1T-titanium(IV) selenide (P-3m1), free-standing 2D crystal, 5 layers thick; PBE+D3(BJ); density of states N(E) averaged over approximately EF ± 0.2 eV: 0.308 states/eV per atom
HfTiGe2Si2 (C2), (100) slab, 4.4 Å thin film; PBEsol; density of states N(E) averaged over approximately EF ± 0.2 eV: 0.652 states/eV per atom
BaPtSi3 (I4mm); WC; density of states N(E) averaged over approximately EF ± 0.2 eV: 0.339 states/eV per atom
CoAgAs4 (P21/c), (010) slab, 6.0 Å thin film; PBEsol; density of states N(E) averaged over approximately EF ± 0.2 eV: 0.276 states/eV per atom